{"formula": "In5Ge", "sg": "Cmmm", "xc": "MACE-MPA-0 (machine-learned potential)", "remark": "doubtful: it relaxed to a cell whose proportions differ from the given one's by over 8%", "bulk modulus K [GPa]": 36}
{"formula": "Cs2Rb2BeP2", "sg": "R-3m", "xc": "BEEF-vdW", "bulk modulus K [GPa]": 14}
{"formula": "Ce6Ga2ON", "sg": "Fm-3m", "xc": "MACE-MPA-0 (machine-learned potential)", "bulk modulus K [GPa]": 71}
{"formula": "FePdNi", "sg": "I4mm", "xc": "r²SCAN", "bulk modulus K [GPa]": 188}
{"formula": "BeMn2O3", "sg": "Imm2", "xc": "PET-OMat-S (machine-learned potential)", "remark": "not the ground state", "bulk modulus K [GPa]": 122}
{"formula": "TaAgZnIn", "sg": "P4mm", "xc": "HSE06", "bulk modulus K [GPa]": 118}
{"formula": "MgTl2SnS4", "sg": "I-42m", "xc": "GGA-PBEsol", "bulk modulus K [GPa]": 32}
{"formula": "V3Nb3Pt2", "sg": "Pmm2", "xc": "MACE-MPA-0 (machine-learned potential)", "bulk modulus K [GPa]": 213}
{"formula": "Sr3Zn3BiAs2H3", "sg": "R3", "xc": "GGA-PBEsol", "bulk modulus K [GPa]": 51}
{"formula": "MoCo8", "sg": "I4/mmm", "xc": "GGA-PBEsol", "bulk modulus K [GPa]": 250}
{"formula": "MoIr2Al", "sg": "P4/mmm", "xc": "GGA-PBEsol", "bulk modulus K [GPa]": 290}
{"formula": "Ca2MnO3", "sg": "P-3m1", "xc": "GGA-PBEsol", "bulk modulus K [GPa]": 130}
{"formula": "Ba3Cu2Cd2As4", "sg": "P-3m1", "xc": "MACE-MPA-0 (machine-learned potential)", "bulk modulus K [GPa]": 49}
{"formula": "NiPtCu8", "sg": "P4/m", "xc": "GGA-PBEsol", "bulk modulus K [GPa]": 185}
{"formula": "Mn2OsSn", "sg": "F-43m", "xc": "GGA-PBEsol", "remark": "doubtful", "bulk modulus K [GPa]": 201}
{"formula": "NbTi2C2N", "sg": "P3m1", "xc": "MACE-MPA-0 (machine-learned potential)", "bulk modulus K [GPa]": 287}
{"formula": "Sc3LiAl2", "sg": "P4/mmm", "xc": "GGA-PBEsol", "bulk modulus K [GPa]": 54}
{"formula": "HfCoP", "sg": "P-6m2", "xc": "r²SCAN", "bulk modulus K [GPa]": 202}
{"formula": "NaMg4Sb3", "sg": "R-3m", "xc": "PET-MAD-S 1.6+D3(BJ) (machine-learned potential)", "bulk modulus K [GPa]": 32}
{"formula": "Nb4Ni4SiGe3", "sg": "I4mm", "xc": "MACE-MPA-0 (machine-learned potential)", "bulk modulus K [GPa]": 187}
{"formula": "La2YScO6", "sg": "P-6m2", "xc": "GGA-PBEsol", "bulk modulus K [GPa]": 110}
{"formula": "BeMgCd2Te4", "sg": "Cm", "xc": "GGA-PBEsol", "bulk modulus K [GPa]": 43}
{"formula": "Mg3ZnSe4", "sg": "P-43m", "xc": "PET-OMat-S (machine-learned potential)", "bulk modulus K [GPa]": 47}
{"formula": "RbBaSrO6I", "sg": "R3", "xc": "r²SCAN", "bulk modulus K [GPa]": 49}
{"formula": "FrCdCl3", "sg": "P63/mmc", "xc": "GGA-PBEsol", "bulk modulus K [GPa]": 14}
{"formula": "ZnAlSbS", "sg": "R3m", "xc": "GGA-PBEsol", "bulk modulus K [GPa]": 57}
{"formula": "MnRuCoAl", "sg": "F-43m", "xc": "PET-OMat-S (machine-learned potential)", "bulk modulus K [GPa]": 212}
{"formula": "Mn2AuGe", "sg": "P4/mmm", "xc": "PET-OMat-S (machine-learned potential)", "bulk modulus K [GPa]": 74}
{"formula": "RbGeAs", "sg": "P3m1", "xc": "PET-OMat-S (machine-learned potential)", "bulk modulus K [GPa]": 30}
{"formula": "TaNbMo2", "sg": "P4/mmm", "xc": "GGA-PBEsol", "bulk modulus K [GPa]": 243}
{"formula": "AuPd2In", "sg": "I4/mmm", "xc": "GGA-PBEsol", "bulk modulus K [GPa]": 167}
{"formula": "Sr3NF3", "sg": "Pm-3m", "xc": "PET-OMAD-S (machine-learned potential)", "bulk modulus K [GPa]": 66}